DFT results

HSE06 gives a sheet of In2TeSe [R3m] (2 layers) (remark: doubtful) an ionization energy of 5.9 eV. r²SCAN+rVV10 gives the (11-20) surface of Pb3Si5 [R3m] (10.7 Å film) (remark: doubtful: it includes the strain energy of another functional's geometry) a surface energy γ of 0.9 J/m^2. r²SCAN predicts that As substituting for Si in A15 Mo3Si [Pm-3n] (1 in 8) has an a of 4.897 angstrom, an average distance from the dopant site to its 12 nearest neighbors of 2.757 angstrom and a per-atom volume change ΔV/V_0 of 0.393 %. r²SCAN gives the (11-20) surface of Ga2CS [R3m] (10.5 Å film) a conduction band minimum below the vacuum level of 3.9 eV. rev-vdW-DF2 gives GeBiSbTe4 [Pm] an average interlayer spacing of 13.84 angstrom. LDA gives the C11b molybdenum disilicide(001) surface (3.9 Å film) a density of states within about 0.2 eV of the Fermi energy of 1.151 states/eV per atom. LDA gives the (11-20) surface of MgZn2Se3 [P3m1] (8.1 Å film) a conduction band minimum below the vacuum level of 3.9 eV. PBEsol predicts that the (100) surface of WPt3 [I4/mmm] (7.8 Å film) (remark: doubtful: it includes the strain energy of another functional's geometry) has a surface energy γ of 2.6 J/m^2. LDA predicts that the ω-titanium(11-20) surface (9.1 Å film) has an E_vac − E_F of 4.4 eV. As measured, Ti (hcp, P63/mmc) has a work function of 4.33 eV. MACE-MPA-0 (machine-learned potential) gives a neutral In antisite on the Ga site in Sc2InGaO6 [R3] (40-atom cell, from the pure elements) a defect formation enthalpy ΔH_f of 0.8 eV. PBEsol predicts that Sc4InAlGa2N8 [P2/m] has a hole conductivity effective mass (directional harmonic mean) of 0.275 m_e, a G_H of 136.2 GPa, a modulus of elasticity (Hill average) of 329.2 GPa and a highest phonon frequency at q = 0 for the cell used in the calculation of 683.4 cm⁻¹. PBEsol gives the (010) surface of In3GaP4 [Cm] (4.1 Å film) a conduction band minimum below the vacuum level of 3.7 eV. optB88-vdW gives the In5GaN6(10-10) surface [P31m] (15.6 Å film) (remark: doubtful: it includes the strain energy of another functional's geometry) a surface energy γ of 1.6 J/m^2. revTPSS gives Ba2HgBi2 [Ibam] a density of states within about 0.4 eV of the Fermi energy of 0.243 states/eV per atom. PBE gives the (11-20) surface of AlB2-type CrB2 [P6/mmm] (7.4 Å film) (remark: doubtful: it includes the strain energy of another functional's geometry) a surface energy γ of 2.4 J/m^2. PBE gives the (010) surface of Na3Ag2F5 [Immm] (4.9 Å film) a conduction band minimum below the vacuum level of 3.5 eV. PBE gives a sheet of PdTaNbS6 [Cm] (2 layers) a density of states within about 0.2 eV of the Fermi energy of 0.155 states/eV per atom. r²SCAN predicts that a neutral F interstitial defect in MgCdZnO3 [P21/m] (24-atom cell) (remark: doubtful: the cell, or its vacuum, may be too small for this result) has a total magnetic moment per cell of 0.999 Bohr magnetons and a maximum local spin moment of 0.424 Bohr magnetons. PBE predicts that a neutral Cl vacancy in Au2ClBr [I41md] (under -2.4% of biaxial strain in the (001) plane, 32-atom cell, from the pure elements) has a defect formation enthalpy ΔH_f of 1.9 eV. LDA predicts that the Mg2Cl3Br(11-20) surface [P-6m2] (8.6 Å film) has a calculated energy gap of 2.7 eV. PBE gives the K2PbSiTe4(010) surface [C2/m] (10.5 Å film) an E_vac − E_F of 4.0 eV. PBEsol predicts that AlCu [R-3m] has a density of states within about 0.2 eV of the Fermi energy of 0.328 states/eV per atom and an average Fermi velocity of 9.187 10⁵ m/s. PBE predicts that a neutral missing Sn atom (next to 1 Si and 3 Sn) in Sn2GeSi [R3m] (28-atom cell) has an average displacement of first-nearest-neighbor atoms away from the defect site of -0.545 angstrom and a maximum host-atom displacement Δr_max of 0.656 angstrom. PBE gives Li2ZnSiGeO6 [P2] a heat of formation of -2.1 eV/atom.